DFT results

We ran PET-MAD-S 1.6+D3(BJ) (machine-learned potential) on CsClF6 in R-3 and found that its enthalpy of formation is -1.35 eV/atom.